orthorhombic V2MoSi [Ama2] by SevenNet-0 (machine-learned potential) => bulk elastic modulus 214 GPa
PdNi7Si8 [Cm] by MACE-MPA-0 (machine-learned potential) => bulk elastic modulus 161 GPa
monoclinic Sn3Br8 [P2_1/c] by rVV10 => bulk elastic modulus 20 GPa
rhombohedral Mn2SbBi [R-3m], at the lattice parameters of Sc2SbBi by DFT (PBEsol) => bulk elastic modulus 30 GPa
trigonal PbMn2S6 [P-31m] by DFT (PBEsol) (remark: not the ground state) => bulk elastic modulus 60 GPa
cubic ZnLi7 [Fm-3m] by SevenNet-0 (machine-learned potential) => bulk elastic modulus 21 GPa
tetragonal Nb8Re [I4/mmm] by r2SCAN meta-GGA => bulk elastic modulus 193 GPa
Ni2CoAl3 [P4/mmm] by r2SCAN meta-GGA => bulk elastic modulus 187 GPa
monoclinic In3B2As4Sb [Cm] by PET-MAD-S 1.6 (machine-learned potential) => bulk elastic modulus 67 GPa
face-centered cubic titanium by HSE06 hybrid DFT => bulk elastic modulus 119 GPa [experiment: Ti (α (hcp), P63/mmc): bulk modulus = 108.4 GPa (293 K)]
Mg6PbO8 [Fm-3m] by r2SCAN meta-GGA => bulk elastic modulus 134 GPa
orthorhombic AgCo5Al6 [Cmmm] by DFT (PBEsol) => bulk elastic modulus 172 GPa